DFT results

- gaseous SbFBr2, name: dibromofluoroantimony: ωB97M-V without VV10//ωB97X-D3(BJ) dipole moment μ 2.65 D
- gaseous Mo(NtBu)H2, name: (tert-butylimido)dihydridomolybdenum: ωB97M-V without VV10//ωB97X-D3(BJ) dipole moment μ 2.00 D
- gaseous Rh(thd)3, thd: 2,2,6,6-tetramethyl-3,5-heptanedionato: PBE0-D3(BJ) μ 0.04 D, HOMO level -6.07 eV, computed E<sub>gap</sub> (HOMO-LUMO) 5.12 eV, zero-point vibrational energy 2234.4 kJ mol⁻¹, entropy at 298 K and standard pressure 1070 J/(mol K), harmonic wavenumber of the most intense infrared absorption 1629 cm^-1
- gaseous SbBr, name: antimony monobromide: ωB97M-V without VV10//ωB97X-D3(BJ) dipole moment μ 1.86 D
- gaseous triaz, name: the neutral radical of the 1,3-diisopropyltriazenido ligand: ωB97M-V without VV10//ωB97X-D3(BJ) dipole moment μ 1.83 D
- boron–carbon neutral-atom pair in isolation, lowest state found, a positive value means C is the positive end of the dipole: scalar-relativistic r2SCAN dipole moment μ at an interatomic distance of 0.6 Å 0.45 D, dipole moment μ at an interatomic distance of 0.7 Å 0.22 D, dipole moment μ at an interatomic distance of 0.8 Å -1.01 D, dipole moment μ at an interatomic distance of 0.9 Å -2.25 D, dipole moment μ at an interatomic distance of 1 Å 0.18 D, dipole moment μ at an interatomic distance of 1.1 Å 0.04 D
- krypton–xenon neutral-atom pair in isolation, lowest state found, a positive value means Xe is the positive end of the dipole: scalar-relativistic r2SCAN dipole moment μ at an interatomic distance of 3.5 Å -0.06 D, dipole moment μ at an interatomic distance of 3.75 Å -0.03 D
- gaseous SiMe3F, name: fluorotrimethylsilane: ωB97M-V without VV10//ωB97X-D3(BJ) dipole moment μ 1.83 D
- gaseous SeH(iPr), name: hydrido(isopropyl)selenium: ωB97M-V without VV10//ωB97X-D3(BJ) dipole moment μ 1.58 D
- gaseous MoH(SiH3O)Cl3: ωB97X-D3(BJ) μ 3.99 D
- gaseous TiOI2, name: diiodooxotitanium: ωB97M-V without VV10//ωB97X-D3(BJ) dipole moment μ 0.63 D
- gaseous V(NMe2)4, name: tetrakis(dimethylamido)vanadium: ωB97M-V without VV10//ωB97X-D3(BJ) dipole moment μ 0.00 D
- gaseous AlH2(SH), name: dihydrido(sulfanyl)aluminium: ωB97M-V without VV10//ωB97X-D3(BJ) dipole moment μ 0.91 D
- gaseous Sn(NEtMe), name: (ethylmethylamido)tin: ωB97M-V without VV10//ωB97X-D3(BJ) dipole moment μ 0.84 D
- argon–thallium neutral-atom pair in isolation, lowest state found, a positive value means Tl is the positive end of the dipole: scalar-relativistic r2SCAN dipole moment μ at an interatomic distance of 0.3 Å 0.39 D, dipole moment μ at an interatomic distance of 0.35 Å 0.91 D, dipole moment μ at an interatomic distance of 0.4 Å 0.96 D, dipole moment μ at an interatomic distance of 0.45 Å 1.27 D, dipole moment μ at an interatomic distance of 0.5 Å -1.43 D, dipole moment μ at an interatomic distance of 0.6 Å -3.88 D
- gaseous TiF4(SMe2): PBE0-D3(BJ) μ 4.80 D, HOMO level -7.83 eV, computed E<sub>gap</sub> (HOMO-LUMO) 5.43 eV, zero-point vibrational energy 228.6 kJ mol⁻¹, entropy at 298 K and standard pressure 447 J/(mol K), harmonic wavenumber of the most intense infrared absorption 735 cm^-1
- gaseous IrHCl, name: chlorohydridoiridium: ωB97M-V without VV10//ωB97X-D3(BJ) dipole moment μ 3.16 D
- gaseous LuCl3: PBE0-D3(BJ) μ 0.01 D, HOMO level -9.13 eV, computed E<sub>gap</sub> (HOMO-LUMO) 6.25 eV, zero-point vibrational energy 7.4 kJ mol⁻¹, entropy at 298 K and standard pressure 346 J/(mol K), harmonic wavenumber of the most intense infrared absorption 356 cm^-1
- an isolated pair of neutral Ni and Mo atoms, lowest electronic state found, positive if the Mo end is positive: scalar-relativistic r2SCAN dipole moment μ at an interatomic distance of 1.2 Å 2.77 D, dipole moment μ at an interatomic distance of 1.3 Å 2.79 D, dipole moment μ at an interatomic distance of 1.4 Å 2.83 D, dipole moment μ at an interatomic distance of 1.5 Å 2.66 D, dipole moment μ at an interatomic distance of 1.6 Å 2.31 D, dipole moment μ at an interatomic distance of 1.8 Å 1.66 D
- argon–arsenic neutral-atom pair in isolation, lowest state found, a positive value means As is the positive end of the dipole: scalar-relativistic r2SCAN dipole moment μ at an interatomic distance of 0.2 Å -0.69 D, dipole moment μ at an interatomic distance of 0.25 Å -1.59 D, dipole moment μ at an interatomic distance of 0.3 Å -3.37 D, dipole moment μ at an interatomic distance of 0.35 Å -4.10 D, dipole moment μ at an interatomic distance of 0.4 Å -3.16 D, dipole moment μ at an interatomic distance of 0.45 Å -3.94 D
- beryllium–gallium neutral-atom pair in isolation, lowest state found, a positive value means Ga is the positive end of the dipole: scalar-relativistic r2SCAN dipole moment μ at an interatomic distance of 0.8 Å 0.44 D, dipole moment μ at an interatomic distance of 0.9 Å 0.55 D, dipole moment μ at an interatomic distance of 1 Å 0.62 D, dipole moment μ at an interatomic distance of 1.1 Å 0.61 D, dipole moment μ at an interatomic distance of 1.2 Å 0.48 D, dipole moment μ at an interatomic distance of 1.3 Å 0.29 D
- gaseous Y(OtBu)3: PBE0-D3(BJ) μ 0.10 D, HOMO level -7.08 eV, computed E<sub>gap</sub> (HOMO-LUMO) 5.69 eV, zero-point vibrational energy 983.6 kJ mol⁻¹, entropy at 298 K and standard pressure 696 J/(mol K), harmonic wavenumber of the most intense infrared absorption 1048 cm^-1
- gaseous P(OH), name: hydroxophosphorus: ωB97M-V without VV10//ωB97X-D3(BJ) dipole moment μ 1.55 D
- iron–niobium neutral-atom pair in isolation, lowest state found, a positive value means Nb is the positive end of the dipole: scalar-relativistic r2SCAN dipole moment μ at an interatomic distance of 1.2 Å 1.56 D, dipole moment μ at an interatomic distance of 1.3 Å 0.97 D, dipole moment μ at an interatomic distance of 1.4 Å 1.01 D, dipole moment μ at an interatomic distance of 1.5 Å 1.10 D, dipole moment μ at an interatomic distance of 1.6 Å 1.19 D, dipole moment μ at an interatomic distance of 1.8 Å 1.45 D
- gaseous SnMe(NH2), name: amido(methyl)tin: ωB97M-V without VV10//ωB97X-D3(BJ) dipole moment μ 0.46 D
- zinc–xenon neutral-atom pair in isolation, lowest state found, a positive value means Xe is the positive end of the dipole: scalar-relativistic r2SCAN dipole moment μ at an interatomic distance of 0.7 Å 2.82 D, dipole moment μ at an interatomic distance of 0.8 Å 0.84 D, dipole moment μ at an interatomic distance of 0.9 Å 1.78 D, dipole moment μ at an interatomic distance of 1 Å 3.04 D, dipole moment μ at an interatomic distance of 1.1 Å 3.95 D, dipole moment μ at an interatomic distance of 1.2 Å 4.50 D
- gaseous ZrF3Cl: PBE0-D3(BJ) μ 0.15 D, HOMO level -9.97 eV, computed E<sub>gap</sub> (HOMO-LUMO) 8.23 eV, zero-point vibrational energy 19.3 kJ mol⁻¹, entropy at 298 K and standard pressure 345 J/(mol K), harmonic wavenumber of the most intense infrared absorption 683 cm^-1
- gaseous MoO2(CH3CH(CH3)O)Br: ωB97X-D3(BJ) μ 4.13 D
- gaseous Mo(SiCl2F)F4: ωB97X-D3(BJ) μ 0.65 D
- technetium–cesium neutral-atom pair in isolation, lowest state found, a positive value means Cs is the positive end of the dipole: scalar-relativistic r2SCAN dipole moment μ at an interatomic distance of 1.4 Å 0.17 D, dipole moment μ at an interatomic distance of 1.5 Å -0.19 D, dipole moment μ at an interatomic distance of 1.6 Å 0.01 D, dipole moment μ at an interatomic distance of 1.8 Å 0.39 D, dipole moment μ at an interatomic distance of 2 Å 1.58 D, dipole moment μ at an interatomic distance of 2.2 Å 3.78 D
- gaseous As(nPr)Cl2: PBE0-D3(BJ) μ 2.69 D, HOMO level -7.60 eV, computed E<sub>gap</sub> (HOMO-LUMO) 6.19 eV, zero-point vibrational energy 254.4 kJ mol⁻¹, entropy at 298 K and standard pressure 393 J/(mol K), harmonic wavenumber of the most intense infrared absorption 383 cm^-1
- gaseous SbI2, name: antimony diiodide: ωB97M-V without VV10//ωB97X-D3(BJ) dipole moment μ 1.59 D